Simulation summary

Crystal & System & Method & Remark & Result \\
\hline
monoclinic gallium sesquioxide & germanium on the gallium site adjacent to zinc on the gallium site, charge 0, on the Ga site with 4 O at 1.84 to 1.87 Å, atom: Zn with 4 O at 1.90 to 1.97 Å, part of the defect & PBEsol ΔSCF on r2SCAN geometries & such values missed their lab check, which had only other elements & Zn 2p binding energy minus that of zinc substituting for gallium in charge state -1 0.58 eV \\
amorphous gallium-zinc oxide (1:2 Ga:Zn) & Zn atom (neighbours O at 1.85, 1.88 and 1.92 Å; nearest metal Ga at 3.01 Å), defect-free quenched configuration #5 & r2SCAN ΔSCF & not checked against measurements; a learned potential made the glass & Zn 2p binding energy relative to the average for zinc in the defect-free film 0.28 eV \\
amorphous Al2O3 on amorphous InGaZnO4 & Zn atom (bonded to 1 H at 1.79 Å and 3 O at 1.90 to 2.04 Å; bonded to the added H; 1.7 Å into the amorphous InGaZnO4 from the interface) at an O vacancy with added 2 H (charge +2; 1.7 Å into the amorphous InGaZnO4 from the interface) in a stack & HSE06 ΔSCF & atoms' shifts narrowly missed their lab check; one small model of the interface & E$_{B}$(Zn 2p, with defect) − E$_{B}$(Zn 2p, same atom without defect) 0.94 eV \\
amorphous In-Ga-Zn-O (In:Ga:Zn = 3:2:1) & metal atom (of those within 4 Å) whose 1s level changes most at an O vacancy (charge +2) & LAK ΔSCF on r2SCAN geometries & not checked against measurements; a learned potential made the glass; without the cell's charged background, about 0.2 eV higher per unit of positive charge; most sites include a lasting rearrangement of the glass & mean Zn 2p core-level binding-energy shift over 9 Zn sites (relative to the Zn mean in the defect-free film) 0.54 eV; Zn 2p BE shift vs. the defect-free film's Zn mean (lowest of 9 Zn sites) -0.01 eV; highest zinc 2p binding-energy shift among the 9 sites occupied by zinc, with that element's mean in the defect-free film taken as zero 1.38 eV; average Zn 2p chemical shift for zinc bonded to 3 O (4 sites, relative to the mean zinc binding energy in the defect-free film) 0.76 eV; average Zn 2p chemical shift for zinc bonded to 4 O (4 sites, relative to the mean zinc binding energy in the defect-free film) 0.41 eV \\
amorphous gallium-zinc oxide (1:1 Ga:Zn) & Zn atom (neighbours O at 1.92, 2.09 and 2.11 Å; H at 1.71 Å; nearest metal Zn at 2.72 Å; 1.71 Å from the defect) at an O vacancy holding two H (charge 0; as two H on metals; the missing O was bonded to 1 Ga and 2 Zn; nearest metals Ga at 1.8 Å, Zn at 2.0 Å, Zn at 2.1 Å, Zn at 2.8 Å and Zn at 3.7 Å) & r2SCAN ΔSCF & not checked against measurements; a learned potential made the glass & Zn 2p binding energy relative to the average for zinc in the defect-free film 0.07 eV \\
InGaZnO$_{4}$ quenched into the amorphous state at 270 K ps⁻¹ & Zn atom (neighbours O at 1.93, 1.98, 2.02 and 2.11 Å; nearest metal Ga at 2.75 Å; 2.3 Å from the defect) at interstitial H (charge +1; as a hydroxyl; nearest metals Zn at 2.3 Å, Zn at 2.6 Å, In at 2.7 Å, Ga at 2.7 Å and Zn at 2.7 Å) & HSE06 ΔSCF on r2SCAN geometries & not checked against measurements; a learned potential made the glass; without the cell's charged background, about 0.2 eV higher per unit of positive charge & Zn 2p binding energy relative to the average for zinc in the defect-free film 0.46 eV \\
amorphous In-Ga-Zn-O (In:Ga:Zn = 4:1:1) & Zn atom (neighbours O at 1.93, 1.95 and 2.07 Å; H at 1.68 Å; nearest metal Ga at 3.03 Å; 1.68 Å from the defect) at an O vacancy holding one H (charge -1; as H on metal; the missing O was bonded to 2 In, 1 Ga and 1 Zn; nearest metals In at 1.7 Å, Ga at 1.8 Å, Zn at 2.3 Å, In at 2.5 Å and Zn at 3.8 Å) & LAK ΔSCF on r2SCAN geometries & not checked against measurements; a learned potential made the glass; metals trap two of the electrons, and in HSE06 such forms are almost never as stable as charge +1; without the cell's charged background, about 0.2 eV higher per unit of positive charge & Zn 2p binding energy relative to the average for zinc in the defect-free film -0.40 eV \\
amorphous In-Ga-Zn-O (In:Ga:Zn = 1:1:4) & metal with a share of the trapped electrons at an O vacancy holding one H (charge -1; with two electrons trapped on metals) & r2SCAN ΔSCF & not checked against measurements; a learned potential made the glass; without the cell's charged background, about 0.2 eV higher per unit of positive charge; most sites may ionize in a larger cell; some sites include a lasting rearrangement of the glass; most sites are probably less stable than at charge +1 & Zn 2p BE shift vs. the defect-free film's Zn mean (lowest of 14 Zn sites) -0.28 eV; highest zinc 2p binding-energy shift among the 14 sites occupied by zinc, with that element's mean in the defect-free film taken as zero 0.37 eV; average Zn 2p chemical shift for zinc bonded to 3 O (9 sites, relative to the mean zinc binding energy in the defect-free film) -0.01 eV \\
amorphous indium-zinc oxide (1:5 In:Zn) & Zn atom (with a share of the trapped electrons; neighbours O at 1.98, 2.08 and 2.16 Å; nearest metal Zn at 2.58 Å; 1.58 Å from the defect) at an O vacancy with one H 2.2 Å away (charge -1; as H on metal; the missing O was bonded to 4 Zn; the metals nearest to the vacant site are Zn at 1.6 Å, Zn at 1.6 Å, Zn at 1.9 Å, Zn at 2.3 Å and Zn at 3.4 Å) & HSE06 ΔSCF on r2SCAN geometries & not checked against measurements; a learned potential made the glass; it may ionize in a larger cell; metals trap two of the electrons, and in HSE06 such forms are almost never as stable as charge +1; without the cell's charged background, about 0.2 eV higher per unit of positive charge & Zn 2p binding energy relative to the average for zinc in the defect-free film 0.23 eV \\
amorphous In-Ga-Zn-O (In:Ga:Zn = 1:1:2) & Zn atom (with a share of the trapped electrons; neighbours O at 1.96, 2.01 and 2.10 Å; nearest metal In at 2.75 Å; 1.94 Å from the defect) at an O vacancy with one H 4.3 Å away (charge -1; as H on metal; the missing O was bonded to 2 In and 2 Zn; the metals nearest to the vacant site are In at 1.7 Å, Zn at 1.9 Å, Zn at 2.0 Å, Zn at 2.6 Å and Zn at 3.3 Å) & r2SCAN ΔSCF & not checked against measurements; a learned potential made the glass; it may ionize in a larger cell; metals trap two of the electrons, and in HSE06 such forms are almost never as stable as charge +1; includes a lasting rearrangement of the glass; without the cell's charged background, about 0.2 eV higher per unit of positive charge & Zn 2p binding energy relative to the average for zinc in the defect-free film -0.21 eV \\
amorphous In-Ga-Zn-O (In:Ga:Zn = 2:1:3) & Zn atom (with a share of the trapped electrons; neighbours O at 1.95 and 2.04 Å; H at 1.74 Å; nearest metal In at 2.57 Å; 1.15 Å from the defect) at an O vacancy holding one H (charge -1; as H on metal; the missing O was bonded to 1 In and 2 Zn; nearest metals Zn at 1.2 Å, In at 1.8 Å, Zn at 2.0 Å, Zn at 3.2 Å and Zn at 3.3 Å) & r2SCAN ΔSCF & not checked against measurements; a learned potential made the glass; it may ionize in a larger cell; metals trap two of the electrons, and in HSE06 such forms are almost never as stable as charge +1; without the cell's charged background, about 0.2 eV higher per unit of positive charge & Zn 2p binding energy relative to the average for zinc in the defect-free film 0.15 eV \\
amorphous In-Zn oxide (In:Zn = 5:1) & Zn atom (neighbours O at 2.01, 2.04, 2.07, 2.15 and 2.27 Å; nearest metal Zn at 2.68 Å), defect-free, quenched sample 3 & r2SCAN ΔSCF & not checked against measurements; a learned potential made the glass & Zn 2p binding energy relative to the average for zinc in the defect-free film 0.16 eV \\